Calculated properties

[DFT (r2SCAN)] orthorhombic FeHf₁₅N₈ (Imm2, orthorhombic): density = 13.02 g/cm³, energy above competing phases = 133 meV/atom, cohesive energy = 7.00 eV/atom, states at Fermi level = 0.38 per eV per atom
[r²SCAN+rVV10] MgNiIr (Imma): density = 10.63 g/cm³, energy above competing phases = 18 meV/atom, cohesive energy = 5.01 eV/atom, states at Fermi level = 0.70 per eV per atom
[DFT (r2SCAN)] RbYTe2 (P63/mmc): density = 4.74 g/cm³, energy above competing phases = -127 meV/atom, cohesive energy = 4.02 eV/atom
[hybrid DFT (HSE06)] tetragonal DyAgSe₂ (I4₁md, tetragonal): density = 7.16 g/cm³, energy above competing phases = 35 meV/atom [observed: density = 7.29 g/cm³ (tetragonal, AgYbS2 type, X-ray)]
[DFT (r2SCAN)] rhombohedral SrZrN₂ (R3̄m, rhombohedral): density = 5.89 g/cm³, energy above competing phases = -85 meV/atom, cohesive energy = 5.82 eV/atom
[r²SCAN+D4] HfSe5 (Cmcm): density = 6.02 g/cm³, energy above competing phases = 27 meV/atom, states at Fermi level = 0.00 per eV per atom
[r²SCAN+U] triclinic Ca₁₂Fe₈Zr₇SnSi₄O₄₈ (P1̄, triclinic): density = 4.24 g/cm³, energy above competing phases = -2 meV/atom
[DFT (r2SCAN)] orthorhombic La₃Ru (Pnma, orthorhombic): density = 6.90 g/cm³, energy above competing phases = 25 meV/atom, cohesive energy = 4.77 eV/atom, states at Fermi level = 1.04 per eV per atom
[hybrid DFT (HSE06)] CsTmW2O8 (C2/c): density = 8.14 g/cm³, energy above competing phases = 62 meV/atom
[r²SCAN+rVV10] tetragonal indium monotelluride (I4/mmm, tetragonal): density = 6.81 g/cm³, energy above competing phases = 61 meV/atom, cohesive energy = 2.95 eV/atom, states at Fermi level = 0.26 per eV per atom [observed: InTe (I4/mcm): density = 6.29 g/cm³ (298 K)]
[r²SCAN+U+rVV10] rhombohedral LiMnI₃ (R3̄, rhombohedral): density = 4.73 g/cm³, energy above competing phases = 30 meV/atom
[r²SCAN+rVV10] orthorhombic perovskite yttrium scandate: density = 4.97 g/cm³, energy above competing phases = 3 meV/atom, cohesive energy = 7.34 eV/atom [observed: density = 4.931 g/cm³ (perovskite, from unit-cell volume)]
[DFT (r2SCAN)] trigonal Na₃Sr₉Rh₂ (P3̄m1, trigonal): density = 2.78 g/cm³, energy above competing phases = 5 meV/atom, cohesive energy = 2.28 eV/atom, states at Fermi level = 0.63 per eV per atom
[hybrid DFT (HSE06)] Sr7Ag8In(AsO4)8 (P1): density = 5.45 g/cm³, energy above competing phases = 52 meV/atom
[DFT (r2SCAN)] Ce2O2Se (P-3m1): density = 6.51 g/cm³, energy above competing phases = -87 meV/atom, cohesive energy = 6.55 eV/atom
[r²SCAN+rVV10] β-silver aluminate: density = 5.50 g/cm³, energy above competing phases = 103 meV/atom, cohesive energy = 5.27 eV/atom
[r²SCAN+rVV10] CuAu-ordered GaAs₀.₅P₀.₅: density = 4.79 g/cm³, energy above competing phases = 8 meV/atom, cohesive energy = 3.64 eV/atom
[DFT (r2SCAN)] monoclinic Li₂Ta₃N₅ (C2/m, monoclinic): density = 10.49 g/cm³, energy above competing phases = 19 meV/atom, cohesive energy = 6.37 eV/atom, states at Fermi level = 0.15 per eV per atom
[DFT (r2SCAN)] YNiAg (Pmma): density = 7.10 g/cm³, energy above competing phases = 63 meV/atom, cohesive energy = 4.16 eV/atom, states at Fermi level = 0.77 per eV per atom
[DFT (r2SCAN)] Sm3BiO6 (Ia-3): density = 7.60 g/cm³, energy above competing phases = 21 meV/atom
[r²SCAN+U] triclinic Na₁₂Co₄GeO₄(CO₃)₄(PO₄)₃ (P1, triclinic): density = 3.22 g/cm³, energy above competing phases = 22 meV/atom
[DFT (r2SCAN)] triclinic Na₃LiWO₅ (P1̄, triclinic): density = 4.98 g/cm³, energy above competing phases = -2 meV/atom, cohesive energy = 4.93 eV/atom
[DFT (r2SCAN)] orthorhombic Mn₃Al₄ (Immm, orthorhombic): density = 4.49 g/cm³, energy above competing phases = 121 meV/atom, cohesive energy = 3.62 eV/atom, states at Fermi level = 0.53 per eV per atom
[r²SCAN+rVV10] hexagonal AgScO₂ (P6₃/mmc, hexagonal): density = 5.63 g/cm³, energy above competing phases = -24 meV/atom, cohesive energy = 5.80 eV/atom
[DFT (r2SCAN)] rhombohedral Y₄As₃ (R3̄m, rhombohedral): density = 5.13 g/cm³, energy above competing phases = 50 meV/atom, cohesive energy = 5.09 eV/atom, states at Fermi level = 0.39 per eV per atom
[DFT (r2SCAN)] Ta3GeN (Cmcm): density = 14.66 g/cm³, energy above competing phases = 90 meV/atom, cohesive energy = 7.21 eV/atom, states at Fermi level = 0.35 per eV per atom
[r²SCAN+rVV10] orthorhombic Ca₅Al₂Bi₆ (Pbam, orthorhombic): density = 6.31 g/cm³, energy above competing phases = -7 meV/atom, cohesive energy = 3.36 eV/atom, states at Fermi level = 0.18 per eV per atom
[DFT (r2SCAN)] tetragonal Sc₄As₂O (I4/mmm, tetragonal): density = 4.64 g/cm³, energy above competing phases = 134 meV/atom, cohesive energy = 5.26 eV/atom, states at Fermi level = 0.55 per eV per atom
[r²SCANh] orthorhombic TaCr₁₁Si₂₄ (F222, orthorhombic): density = 5.62 g/cm³, energy above competing phases = 62 meV/atom
[r²SCAN+rVV10] CaIn (I4/mmm): density = 4.63 g/cm³, energy above competing phases = -48 meV/atom, cohesive energy = 3.02 eV/atom, states at Fermi level = 0.38 per eV per atom
[DFT (PBEsol)] tetragonal Ru₃Ge (P4/mmm, tetragonal): density = 11.63 g/cm³, energy above competing phases = 164 meV/atom, states at Fermi level = 0.69 per eV per atom
[r²SCAN+rVV10] La3Zn9Al2 (Immm): density = 6.53 g/cm³, energy above competing phases = 54 meV/atom, cohesive energy = 2.89 eV/atom, states at Fermi level = 0.51 per eV per atom